First-principles data

At the rev-vdW-DF2 level, N interstitial within a freestanding 1T-SnSe₂ monolayer (remark: the same atoms are lower as another defect; such values missed their lab check) shows a (0/1−) defect level above the top of the valence band of 0.55 eV, a (0/1−) defect level below the bottom of the conduction band of 0.16 eV and an absolute (0/-1) transition level (vacuum level = 0) of -5.63 eV.

At the DFT-r2SCAN level, interstitial oxygen in amorphous indium gallium oxide (In:Ga = 2:1) (site relaxing to a peroxide at q = 0, first O: d(O–In) = 2.26, 2.35 Å, second O: d(O–Ga) = 1.93 Å, d(O–In) = 2.21, 2.40 Å) (remark: a learned potential made the glass; not checked against measurements, and a related check on crystals missed; one site in one model; includes a lasting rearrangement of the glass) shows a (0/2−) defect level above the top of the valence band of 0.54 eV.

At the dielectric-dependent range-separated hybrid r2SCAN level, an adatom of F on free-standing monolayer SnO (remark: one charge is never the lowest in HSE06 (negative U); such values missed their lab check) shows a (1+/0) defect level above the top of the valence band of 2.74 eV, a (1+/0) defect level below the bottom of the conduction band of 2.88 eV, an absolute (+1/0) transition level (vacuum level = 0) of -4.32 eV, a (0/1−) defect level above the top of the valence band of 1.98 eV, a (0/1−) defect level below the bottom of the conduction band of 3.64 eV and an absolute (0/-1) transition level (vacuum level = 0) of -5.08 eV.

According to G₀W₀@r2SCAN + r2SCAN+rVV10 relaxation energies, a hydrogen interstitial (Hᵢ) in rhombohedral bismuth telluride [#166] (remark: a lower state may be missing; spin-orbit coupling matters here, and is left out; not converged with the cell's size; not checked against measurements) has a (1+/1−) defect level above the top of the valence band of 0.62 eV.

At the r2SCAN with HSE06 band edges level, yttrium substituting for silicon (Y_Si) in β-silicon nitride (remark: less sure for a partly filled d or f shell; the host's gap may be too narrow; this method missed its lab check) shows a (0/1−) defect level above the top of the valence band of 1.11 eV and a (0/1−) defect level below the bottom of the conduction band of 4.65 eV.

According to HISS, arsenic substituting for oxygen (As_O) in low quartz (silica) (total spin moment of 1 μB in the 0 charge state and 0 μB in the -1 charge state) (remark: a lower state was found; this method missed its lab check) has a (0/1−) defect level above the top of the valence band of 5.93 eV and a (0/1−) defect level below the bottom of the conduction band of 3.05 eV.

According to G₀W₀@r2SCAN + r2SCAN relaxation energies, a magnesium interstitial (Mgᵢ) in disilicon dinitride oxide [#36] (remark: a lower state may be missing; the carriers may be the host's own; an unsure finite-size correction; the host's gap may be too narrow; the carriers probably lie mostly on the host's atoms; not converged with the cell's size; not checked against measurements) has a (2+/0) defect level above the top of the valence band of 4.81 eV.

According to r2SCAN with HSE06 band edges, a nickel interstitial (Niᵢ) in t-zirconia (remark: a lower state may be missing; less sure for a partly filled d or f shell; a charge may not be stable; the host's gap may be too narrow) has a (3+/2+) defect level above the top of the valence band of 1.68 eV and a (3+/2+) defect level below the bottom of the conduction band of 4.03 eV.

At the DD-r2SCAN level, the vacancy–hydrogen complex (V_Hf–Hᵢ) in ordered Hf₀.₅Zr₀.₅O₂ [#7] (ordered alloy, lowest-energy configuration for each charge state) (remark: not checked against measurements) shows a (1−/3−) defect level above the top of the valence band of 1.94 eV, a pressure coefficient of ε(-1/-3) − E_V of 7 meV/GPa and a rate of change with pressure of E_C − E_T for the (-1/-3) level of 7 meV/GPa.

At the DD-r2SCAN level, carbon substituting for oxygen (C_O) in zinc oxide (ground-state structure at each charge state q) (remark: not checked against measurements) shows a (0/1−) defect level above the top of the valence band of 2.73 eV, a pressure coefficient of ε(0/-1) − E_V of -3 meV/GPa and a rate of change with pressure of E_C − E_T for the (0/-1) level of 18 meV/GPa.

According to DFT-HSE06, the arsenic–oxygen complex (As_Si–Oᵢ) in 4H-silicon carbide (ground-state structure at each charge state q) (remark: not checked against measurements) has a (1+/1−) defect level above the top of the valence band of 2.17 eV, a pressure coefficient of ε(+1/-1) − E_V of -1 meV/GPa and a rate of change with pressure of E_C − E_T for the (+1/-1) level of 3 meV/GPa.

At the r2SCAN+rVV10+SOC level, the in-layer Mo interstitial in free-standing 2H Janus MoSSe monolayer (remark: the same atoms are lower as another defect; such values missed their lab check) shows a (0/1−) defect level above the top of the valence band of 1.70 eV, a (0/1−) defect level below the bottom of the conduction band of -0.10 eV, an absolute (0/-1) transition level (vacuum level = 0) of -4.12 eV, a (1−/2−) defect level above the top of the valence band of 2.10 eV, a (1−/2−) defect level below the bottom of the conduction band of -0.50 eV and an absolute (-1/-2) transition level (vacuum level = 0) of -3.72 eV.